{"formula": "orthorhombic Ru2Si3", "xc": "r²SCAN with the gap of HSE06, with independent particles", "highest principal refractive index n_max (λ → ∞)": 4.29, "E0 (Wemple-DiDomenico model) [eV]": 3.8}
{"formula": "Li5NbO5", "sg": "C2/m, No. 12", "xc": "r²SCAN with the gap of HSE06, with independent particles", "highest principal refractive index n_max (λ → ∞)": 1.90, "E0 (Wemple-DiDomenico model) [eV]": 8.8}
{"formula": "Ca3Ti2O7", "sg": "Cmcm, No. 63", "xc": "r²SCAN with the gap of HSE06, with independent particles", "highest principal refractive index n_max (λ → ∞)": 2.14, "E0 (Wemple-DiDomenico model) [eV]": 7.6}